(101)-oriented alpha-cristobalite SiO<sub>2</sub> with a silanol number of 4.9 OH/nm2 (all single silanols), reaction O-SiHCl2* + H2 → O-SiH2Cl* + HCl (co-reactant's ligand exchange; following O-H* + SiHCl3 → O-SiHCl2* + HCl; the grafted Si is bonded to one O of the surface), A<sub>cell</sub> = 1.63 nm² by r²SCAN+rVV10 -> change in zero-point energy from the adsorbed initial state to the transition state 0.05 eV, change in zero-point energy from the separated reactants to the transition state 0.12 eV, ZPE correction to E<sub>ads</sub> (before reaction) 0.06 eV, vibrational zero-point energy of the separated products relative to the separated reactants 0.09 eV
F-decorated O vacancy close to the interface of GeO<sub>2</sub> on Ge(001), z = 0.4 Å into amorphous GeO<sub>2</sub>, with z = 0 at interface 1 by r2SCAN (remark: one site in one model; a metastable level in HSE06; the same calculation in HSE06 missed its lab check) -> E<sub>t</sub> − E<sub>v</sub> (+1/0), Ge 0.24 eV
TiSi<sub>2</sub>O<sub>6</sub> glass, one Ar atom, static structure, most stable location in one simulation box, center-to-nearest-atom distance in undisturbed glass: 3.23 Å, shortest contact: Ar···O 3.25 Å by r²SCAN+rVV10 (remark: a learned potential made the glass) -> Bader effective charge of argon 0.00 e, maximum atomic displacement of the glass 0.02 Å, ΔE<sub>strain</sub> of the amorphous host 0.00 eV
4H-carborundum, aluminum replacing silicon (Al<sub>Si</sub>), 4H polytype, charge -1, C3v symmetry, atom: the defect's Al, with 4 C as neighbours by HSE06 at r²SCAN's lattice -> ω<sub>E</sub> (stiffest axis, all other atoms clamped) 451 cm-1
amorphous In-Zn-O with In:Zn = 5:1, In atom (bonded to 6 O; 3.99 Å from the defect) at an O vacancy with one H 4.1 Å away (charge +1; as H on metal; the missing O was bonded to 4 In; the metals nearest to the vacant site are In at 2.2 Å, In at 2.3 Å, In at 2.5 Å, In at 2.7 Å and Zn at 2.9 Å) by r2SCAN (remark: not checked against measurements; a learned potential made the glass; without the cell's charged background, about 0.2 eV higher per unit of positive charge; with the core hole its sign may differ) -> ΔE<sub>B</sub>(In 1s, initial state) with respect to the pristine-film In average 0.00 eV, initial-state ΔBE(In 1s) vs. the same atom without the defect -0.15 eV
monoclinic hafnium(IV) oxide, osmium replacing hafnium (Os<sub>Hf</sub>), charge -3, spin 1/2, about C1 symmetry, nucleus: Os with 4 O at 1.97 to 2.09 Å and 1 Hf at 2.62 Å, part of the defect and with the most spin by r²SCAN on HSE06 geometries (remark: transition-metal guests' couplings missed their lab check; this charge is never the stable one; the orbital term is left out, and may be large; the isotropic part lacks core polarization; in a test radical the isotropic part was over 25% off the all-electron value) -> axial part b of the ¹⁸⁹Os hyperfine interaction (A∥ = a<sub>iso</sub> + 2b) -60.4 MHz
unsupported (100) nanosheet comprising 6 cationic layers of orthorhombic Pca21-HfO<sub>2</sub>, polar axis [001], bare (1×2) slab, 2 In on Hf sites and 1 oxygen vacancy per 51 Å², dopants in the 2nd cation layer by one-shot HSE06 on r²SCAN+rVV10 orbitals and geometries (remark: not checked against measurements) -> energy of solution per In ion, bixbyite In<sub>2</sub>O<sub>3</sub> taken up, monoclinic HfO<sub>2</sub> given off 0.722 eV per In
gaseous SnH3Ph, name: trihydrido(phenyl)tin by G0W0@ωB97X-D3(BJ)//ωB97X-D3(BJ) (remark: not checked against measurements) -> ionization energy of occupied level 14, counted from the highest, degenerate levels grouped 26.4 eV
fragmentation of surface-bound Co(CH<sub>2</sub>CHCH<sub>2</sub>)(CO)<sub>3</sub> into Co(CH<sub>2</sub>CHCH<sub>2</sub>)(CO)<sub>2</sub> and CO adsorbates on Si-terminated CoSi<sub>2</sub>(111) after preadsorption of 6.1 × 10¹⁴ Co atoms/cm², slab cell with a surface area of 1.49 nm² by rev-vdW-DF2 (remark: this method missed its lab check on clean surfaces' barriers; the barrier may be far too high, as the path may not begin at the reactant's lowest pose) -> transition-state energy referenced to the vapor-phase reactant -2.26 eV
near-interface V_O, amorphous Al<sub>2</sub>O<sub>3</sub> on 1L WSe<sub>2</sub>, layer: amorphous Al<sub>2</sub>O<sub>3</sub>, distance from interface 1: 5.8 Å, bonded atoms: 4 Al by HSE06+D3(BJ) (remark: one site in one model) -> net spin moment, q = +2 0.00 Bohr magnetons, shortest Al-Al distance across the vacancy in charge state +2 3.28 Å
CdTe (F-43m) at a substitutional Sb doping level of 2.3×10²⁰ cm⁻³ (Te-site dopant fraction x = 1.56%), periodically repeated neutral dopants, r2SCAN+rVV10 lattice constants of the pristine host, site symmetry -43m by r2SCAN (remark: not checked against measurements) -> ⟨d<sub>NN</sub>⟩ around Sb 2.745 Å, off-centre displacement of antimony 0.00 Å, mean NN distance d<sub>NN</sub> of the replaced atom (undoped host) 2.822 Å
amorphous Ga-Zn-O with Ga:Zn = 1:5, O atom (bonded to 1 Ga and 2 Zn; to 1 Ga and 3 Zn without the defect; 3.06 Å from the defect) at an O vacancy with one H 2.8 Å away (charge -1; as H on metal; the missing O was bonded to 1 Ga and 2 Zn; the metals nearest to the vacant site are Zn at 1.5 Å, Ga at 1.6 Å, Zn at 1.9 Å, Zn at 3.2 Å and Zn at 3.5 Å) by r2SCAN (remark: such values missed their lab check; a learned potential made the glass; metals trap two of the electrons, and in HSE06 such forms are almost never as stable as charge +1) -> ¹⁷O NMR quadrupolar coupling parameter C_Q 5.14 MHz, quadrupolar asymmetry parameter η<sub>Q</sub> 0.39
Sn_1 on clean MgO(100) by r²SCAN+rVV10 -> shortest distance to an O atom at the most stable adsorption site 2.25 Å, h<sub>ad</sub> at the global-minimum site (zero at the clean surface's outermost atom) 2.35 Å, Bader charge in the ground-state adsorption site -0.11 e, adatom local spin magnetic moment, magnitude, by Hirshfeld analysis at the energetically most favourable site 1.44 Bohr magnetons
InP (P63mc), wurtzite structure, in shear on (10-10) along [-12-10], other stresses relaxed by r2SCAN -> relative volume change at 21% shear strain -1.6 %, relative volume change at 24.5% shear strain -2.3 %, relative volume change at 28% shear strain -3.2 %, relative volume change at 31.5% shear strain -4.2 %, relative volume change at 35% shear strain -5.5 %
α-Al<sub>2</sub>O<sub>3</sub>(0001) bearing 15.3 bridging OH per nm² (hydroxylated), reaction O-H* + (O)2Zr(C5H5)(NMe2)* → (O)3Zr(C5H5)* + HNMe2 (later ligand exchange; following O-H* + ZrCp(NMe2)3 → O-Zr(C5H5)(NMe2)2* + HNMe2 and then O-H* + O-Zr(C5H5)(NMe2)2* → (O)2Zr(C5H5)(NMe2)* + HNMe2; the grafted Zr is bonded to three O of the surface), A<sub>cell</sub> = 1.37 nm² by transition-state theory on rev-vdW-DF2//r²SCAN+rVV10 (remark: r2SCAN+rVV10 missed its lab check on barriers; a higher saddle may lie on the way; the products lie above the transition state; the proton has already passed before the step; the saddle may be that of another motion; the starting fragment isn't quite the equation's) -> log₁₀[k(100 °C)/s⁻¹] for the barrier-crossing step 4.1, log₁₀[k(200 °C)/s⁻¹] for the barrier-crossing step 6.2, log₁₀[k(300 °C)/s⁻¹] for the barrier-crossing step 7.6, log₁₀[k(400 °C)/s⁻¹] for the barrier-crossing step 8.5
gaseous iBu, name: isobutyl radical by binary-encounter-Bethe (BEB) theory on G0W0 levels//ωB97X-D3(BJ) (remark: not checked against measurements) -> peak position of the electron-impact ionization cross section 72 eV
clean (111) surface of iridium, band of the symmetric Ir-N stretch of N bonded to two C and two Ir (mixed with the skeletal bend at Si bonded to three C and Ir; one mode per cell) at the reacting site before the step SiMe3* → SiMe2* + Me* (earlier: SiMe3(NMe2) dissociates at its bond to NMe2), 1.0 nm² per periodic cell by rev-vdW-DF2 (remark: such values missed their lab check in r2SCAN+rVV10) -> ω<sub>harm</sub> 306 cm-1
elementary step CH2C(O)CHCHCHC* + * → CH2C(O)CCHCHC* + H* on Pt(111) by optB88-vdW//rev-vdW-DF2 (remark: the same calculation in rev-vdW-DF2 missed its lab check) -> intrinsic activation energy of the surface step, from the adsorbed reactant 0.70 eV
5-fold site on the GaF<sub>3</sub>(01-12) surface, reaction Ga* + CO(g) → Ga(CO)* at a top Ga atom (originally bonded to 5 F), 2.01 nm² slab cell by HSE06-D3(BJ)//r²SCAN+rVV10 (remark: not checked against measurements) -> ligand uptake energy (negative = exothermic) -0.84 eV
platinum dialuminide (PtAl<sub>2</sub>) (Fm-3m, No. 225), interstitial carbon (C<sub>i</sub>), another low-energy site, C takes the site of one Pt and kicks it out, C with 6 Al neighbors and 0.60 Å from the nearest ideal Pt site, host Pt off-lattice by r2SCAN (remark: rough, from a coarse k-mesh) -> defect relaxation volume -5.6 Å3
tetragonal (P4mm) KNbO<sub>3</sub>(001) sandwiched between short-circuited Ir(001) electrodes, 16 cation planes, NbO<sub>2</sub>-terminated bottom and KO-terminated top, fcc Ir electrodes strained to the film, abrupt single-domain model, P up after spontaneous switching from P down, planes numbered from the bottom interface by r²SCAN+rVV10 (remark: not checked against measurements) -> DOS(E<sub>F</sub>) of cation plane 13 0.0046 per eV per cation, DOS(E<sub>F</sub>) of cation plane 14 0.00038 per eV per cation, DOS(E<sub>F</sub>) of cation plane 15 0.075 per eV per cation, DOS(E<sub>F</sub>) of cation plane 16 0.050 per eV per cation
dinickel silicide (Ni<sub>2</sub>Si) (Pnma, No. 62), vacancy-mediated copper diffusion, Ni-site species + V_Ni pair, cell setting with b < a < c by PBEsol on r²SCAN geometries (remark: the same calculation in r2SCAN missed its lab check) -> Q at fixed vacancy concentration 1.18 eV
P diffusion into the Pd(111) surface, P areal density 1.7 nm⁻², initial state: most stable surface site, final state: most stable subsurface site no deeper than 2.15 Å by RPBE on rescaled rev-vdW-DF2 geometries (remark: not checked against measurements) -> overall electronic energy barrier (w/o ZPVE) 0.85 eV
BAs (F-43m) with 3.12% of the As atoms replaced by Se (1.1×10²¹ cm⁻³), without spin-orbit coupling, periodic arrangement of neutral dopant atoms, undoped bulk r2SCAN cell dimensions by r2SCAN (remark: not checked against measurements) -> doping-induced valence band edge shift (aligned at the host cores) -0.075 eV, spectral weight retained by the valence band edge 99 %, Se character of the VBM 1.3 %, doping-induced conduction band edge shift (aligned at the host cores) -0.097 eV, spectral weight retained by the conduction band edge 97 %, Se character of the CBM 4.6 %